Computed values

When alpha-lithium hexafluoroaluminate is calculated with DFT-r2SCAN, the E_f is -3.47 eV per atom. In experiments on it, the formation enthalpy is -3383.6 kJ/mol (298 K).